uncharged 180° domain wall in a CuInP2S6-type monolayer of CuBiP2S6, started between two rows of mobile ions, two walls per 4 cells / LDA (remark: not checked against measurements; the wall may be at a saddle, and functionals differ widely) / wall energy (negative if stripes are preferred) -3.46 meV/Å / wall width (from the steepest gradient between rows) 5.6 Å / peak polar displacement between the walls as a share of the uniform layer's 0.98